DFT results

monoclinic TaNi3 by r²SCAN+D3 -> net magnetization 0.00 μB per atom
alpha-Fe by rev-vdW-DF2 -> net magnetization 2.15 μB per atom; vs experimental value: saturation moment per atom 2.2 μB (bulk)